Computed values

[r2SCAN] Ti6Sn5 (space group P63/mmc): CIELAB lightness = 73, redness (a*) = 3, CIELAB b* = 0.00, C*ab = 3
[r2SCAN] MgHfCo₄ (space group F4̄3m): CIELAB lightness = 80, redness (a*) = 4, CIELAB b* = 4, C*ab = 5
[r2SCAN] ZrIrPdZn (space group I4̄m2): CIELAB lightness = 77, redness (a*) = 2, CIELAB b* = -2, C*ab = 2
[r2SCAN] TaW₄ (space group I4/m): CIELAB lightness = 79, redness (a*) = 2, CIELAB b* = 3, C*ab = 4
[r2SCAN] YHfCo4 (space group F-43m): CIELAB lightness = 82, redness (a*) = 0.00, CIELAB b* = 1, C*ab = 1
[r2SCAN] ScRuCu₂ (space group P4/mmm): CIELAB lightness = 82, redness (a*) = -1, CIELAB b* = 2, C*ab = 2
[r2SCAN] Zr2Sb (space group P-62m): CIELAB lightness = 78, redness (a*) = 6, CIELAB b* = 17, C*ab = 18
[r2SCAN] Rh2CdIn (space group Fm-3m): CIELAB lightness = 79, redness (a*) = 2, CIELAB b* = 4, C*ab = 5